Calculated properties

transition-state theory on HSE06-D3(BJ)//r2SCAN+rVV10 predicts that the reaction [C2H3O2]* + HfCl4 → Cl* + [C2H3O2]HfCl3 at a full inhibitor layer of acetic acid (bound by AcOH + NH2* → C2H3O2* + NH3; 4.3 per nm²), less one molecule per cell, on a-Si$_{3}$N$_{4}$ slab terminated by NH$_{2}$ (4.3 nm⁻²) and NH (4.3 nm⁻²) (cell footprint 1.16 nm², gas pressure set to 10 Pa) (remark: not checked against measurements; its edge-sharing tetrahedra may be unusually reactive; one patch of a glass that a learned potential made; the slab has a lower form; with estimated vibrations) has a log10 of the net turnover frequency in s⁻¹ at 150 °C, neglecting competing reactions of -16.0, a log10 of the net turnover frequency in s⁻¹ at 250 °C, neglecting competing reactions of -10.4 and a log10 of the net turnover frequency in s⁻¹ at 350 °C, neglecting competing reactions of -6.6. transition-state theory on rev-vdW-DF2//r2SCAN+rVV10 predicts that the reaction FC6H4NH2 → C6H5FN* + H* (by N-H scission) on clean (110) surface of tungsten (cell footprint 1.13 nm², gas pressure set to 10 Pa) (remark: this method missed its lab check on sticking probabilities; assumes that the H is carried off) has a log10 of the net turnover frequency in s⁻¹ at 150 °C, neglecting competing reactions of 4.3, a log10 of the net turnover frequency in s⁻¹ at 250 °C, neglecting competing reactions of 4.3, a log10 of the net turnover frequency in s⁻¹ at 350 °C, neglecting competing reactions of 4.3 and a log10 of the net turnover frequency in s⁻¹ at 450 °C, neglecting competing reactions of 4.3. transition-state theory on r2SCAN+rVV10 predicts that the reaction MoO2Br2 → MoO2Br* + Br* at a full inhibitor layer of bis(dimethylamino)dimethylsilane (bound by SiMe2(NMe2)2 → SiC4H12N* + C2H6N*; 1.1 per nm²), less one molecule per cell, on bare TiN(100) (1.78 nm² cell, gas at 10 Pa) (remark: not checked against measurements; its electronic state is in doubt; the product can fall back, so it assumes a further step that takes 1 s; with estimated vibrations) has a log10 of the net turnover frequency in s⁻¹ at 250 °C, neglecting competing reactions of -4.9, a log10 of the net turnover frequency in s⁻¹ at 400 °C, neglecting competing reactions of -3.6 and a log10 of the net turnover frequency in s⁻¹ at 550 °C, neglecting competing reactions of -2.7. transition-state theory on HSE06-D3(BJ)//r2SCAN+rVV10 predicts that the reaction [C5H9O2]* + HfCl4 → Cl* + [C5H9O2]HfCl3 at a full inhibitor layer of pivalic acid (bound by tBuCOOH + OH* → C5H9O2* + H2O; 2.8 per nm²) on amorphous SiO$_{2}$ film surface with an areal OH density of 4.1/nm² (cell footprint 1.45 nm², gas pressure set to 10 Pa) (remark: not checked against measurements; a higher saddle may lie on the way; one patch of a glass that a learned potential made; the slab has a lower form; with estimated vibrations) has a log10 of the net turnover frequency in s⁻¹ at 150 °C, neglecting competing reactions of -2.0, a log10 of the net turnover frequency in s⁻¹ at 250 °C, neglecting competing reactions of -1.5 and a log10 of the net turnover frequency in s⁻¹ at 350 °C, neglecting competing reactions of -1.4. transition-state theory on HSE06-D3(BJ)//r2SCAN+rVV10 predicts that the reaction Mo(MeCp)(CO)2(NO) → Mo(MeCp)(CO)(NO)* + CO (Mo(MeCp)(CO)2(NO) = dicarbonyl(methylcyclopentadienyl)(nitrosyl)molybdenum) at a full inhibitor layer of aniline (bound by aniline + OH* → C6H6N* + H2O; 4.5 per nm²) on amorphous Al$_{2}$O$_{3}$ film surface with an areal OH density of 7.2/nm² (cell footprint 1.11 nm², gas pressure set to 10 Pa) (remark: not checked against measurements; a structure isn't fully relaxed; a surface atom is drawn up, over an unknown barrier; from a constrained structure, not a true saddle; one patch of a glass that a learned potential made; the final products' energy is unknown; the slab has a lower form; with estimated vibrations) has a log10 of the net turnover frequency in s⁻¹ at 150 °C, neglecting competing reactions of -73.8, a log10 of the net turnover frequency in s⁻¹ at 250 °C, neglecting competing reactions of -60.2 and a log10 of the net turnover frequency in s⁻¹ at 350 °C, neglecting competing reactions of -50.9. transition-state theory on HSE06-D3(BJ)//r2SCAN+rVV10 gives the reaction O-H* + MoCl5 → O-MoCl4* + HCl at a full inhibitor layer of butanethiol (bound by BuSH + OH* → C4H9S* + H2O; 5.6 per nm²), less one molecule per cell, on Cu$_{2}$O(100) surface bearing 5.6 bridging OH groups per nm², representing the native oxide of copper (cell footprint 1.43 nm², gas pressure set to 10 Pa) (remark: not checked against measurements; its electronic state is in doubt; with estimated vibrations) a log10 of the net turnover frequency in s⁻¹ at 250 °C, neglecting competing reactions of 1.2, a log10 of the net turnover frequency in s⁻¹ at 400 °C, neglecting competing reactions of 1.7 and a log10 of the net turnover frequency in s⁻¹ at 550 °C, neglecting competing reactions of 1.2. transition-state theory on optB88-vdW//r2SCAN+rVV10 gives the reaction C6H11O* + H2O → C6H12O + OH* at a full inhibitor layer of 3-hexyne (bound by hexyne + H* → C6H11*; 3.0 per nm²) on hydroxylated m-ZrO$_{2}$(-111) with 4.5 bridging OH/nm² (cell footprint 1.33 nm², gas pressure set to 10 Pa) (remark: r2SCAN+rVV10 missed its lab check on layers' densities and losses; the top comes before the co-reactant splits) a log10 of the net turnover frequency in s⁻¹ at 150 °C, neglecting competing reactions of -5.1, a log10 of the net turnover frequency in s⁻¹ at 250 °C, neglecting competing reactions of -3.4, a log10 of the net turnover frequency in s⁻¹ at 350 °C, neglecting competing reactions of -2.7 and a log10 of the net turnover frequency in s⁻¹ at 450 °C, neglecting competing reactions of -2.2. transition-state theory on optB88-vdW//r2SCAN+rVV10 gives the reaction HfCp(NMe2)3 → C11H22HfN3* + H* (by C-H scission; HfCp(NMe2)3 = (cyclopentadienyl)tris(dimethylamido)hafnium) at a full inhibitor layer of benzenethiol (bound by PhSH → C6H5* + S* + ½ H2; 1.9 per nm²) on clean (0001) surface of ruthenium (cell footprint 1.57 nm², gas pressure set to 10 Pa) (remark: not checked against measurements; a product has no bond to the surface, and might desorb; assumes that the H is carried off; the inhibitors move aside, over an unknown barrier; with estimated vibrations) a log10 of the net turnover frequency in s⁻¹ at 150 °C, neglecting competing reactions of -12.4, a log10 of the net turnover frequency in s⁻¹ at 250 °C, neglecting competing reactions of -11.4 and a log10 of the net turnover frequency in s⁻¹ at 350 °C, neglecting competing reactions of -10.7. transition-state theory on rev-vdW-DF2//r2SCAN+rVV10 predicts that the reaction MoCl5 → MoCl4* + Cl* at a full inhibitor layer of trimethoxy(propyl)silane (bound by Si(nPr)(OMe)3 + H* → SiC5H13O2* + CH4O; 2.0 per nm²) on amorphous TiO$_{2}$ film surface with an areal OH density of 4.1/nm² (cell footprint 1.46 nm², gas pressure set to 10 Pa) (remark: not checked against measurements; from a constrained structure, not a true saddle; one patch of a glass that a learned potential made; the product can fall back, so it assumes a further step that takes 1 s; the true top may be higher; with estimated vibrations) has a log10 of the net turnover frequency in s⁻¹ at 250 °C, neglecting competing reactions of -3.2, a log10 of the net turnover frequency in s⁻¹ at 400 °C, neglecting competing reactions of -5.6 and a log10 of the net turnover frequency in s⁻¹ at 550 °C, neglecting competing reactions of -7.2. transition-state theory on ωB97M-V//r2SCAN+rVV10 predicts that the reaction PH2(tBu) → PH(tBu)* + H* (opening one of the surface's Si-Si bonds; PH2(tBu) = (tert-butyl)phosphine) on Cl/Si(100)-(2×1) at one Cl per dimer atom (cell footprint 1.18 nm², gas pressure set to 10 Pa) (remark: r2SCAN+rVV10 missed its lab check on sticking probabilities; the product can fall back, so it assumes a further step that takes 1 s; with estimated vibrations) has a log10 of the net turnover frequency in s⁻¹ at 150 °C, neglecting competing reactions of -18.3, a log10 of the net turnover frequency in s⁻¹ at 250 °C, neglecting competing reactions of -17.4, a log10 of the net turnover frequency in s⁻¹ at 350 °C, neglecting competing reactions of -16.9 and a log10 of the net turnover frequency in s⁻¹ at 450 °C, neglecting competing reactions of -16.6. transition-state theory on optB88-vdW//r2SCAN+rVV10 gives the reaction O-[C3H7Cl2Si]* + Hf(NMe2)4 → O-Hf(NMe2)3* + [C3H7Cl2Si]NMe2* (Hf(NMe2)4 = tetrakis(dimethylamido)hafnium) at a full inhibitor layer of trichloro(propyl)silane (bound by Si(nPr)Cl3 + H* → SiC3H7Cl2* + HCl; 2.5 per nm²), less one molecule per cell, on amorphous HfO$_{2}$ film surface with an areal OH density of 6.7/nm² (cell footprint 1.19 nm², gas pressure set to 10 Pa) (remark: not checked against measurements; a by-product's leaving isn't counted; a higher saddle may lie on the way; an unconfirmed saddle; one patch of a glass that a learned potential made; the product can fall back, so it assumes a further step that takes 1 s; with estimated vibrations) a log10 of the net turnover frequency in s⁻¹ at 150 °C, neglecting competing reactions of -7.8, a log10 of the net turnover frequency in s⁻¹ at 250 °C, neglecting competing reactions of -10.3 and a log10 of the net turnover frequency in s⁻¹ at 350 °C, neglecting competing reactions of -12.0. transition-state theory on optB88-vdW//r2SCAN+rVV10 predicts that the reaction Ru(EtCp)2 → Ru(EtCp)* + EtCp* (Ru(EtCp)2 = bis(ethylcyclopentadienyl)ruthenium) at a full inhibitor layer of 3-hexyne (bound by hexyne → C6H9* + ½ H2; 3.4 per nm²), less one molecule per cell, on clean (0001) surface of cobalt (cell footprint 1.47 nm², gas pressure set to 10 Pa) (remark: not checked against measurements; from a constrained structure, not a true saddle; the final products' energy is unknown; with estimated vibrations) has a log10 of the net turnover frequency in s⁻¹ at 150 °C, neglecting competing reactions of -23.5, a log10 of the net turnover frequency in s⁻¹ at 250 °C, neglecting competing reactions of -19.3 and a log10 of the net turnover frequency in s⁻¹ at 350 °C, neglecting competing reactions of -16.4.